First-principles data

ZnAlON (space group I4_1md, No. 109)
functional: r2SCANh
optical permittivity ε_opt: 4.56
frequency of the lowest-lying optic mode at the zone centre: 156 cm⁻¹
highest Γ-point phonon frequency including LO–TO splitting: 790 cm⁻¹

Ca4Sn4Te7Se (space group P4mm, No. 99)
functional: r2SCAN
volumetric mass density: 5.22 g/cc
energy above the lowest-energy combination of other phases: 39 meV/atom
E_coh: 3.59 eV atom⁻¹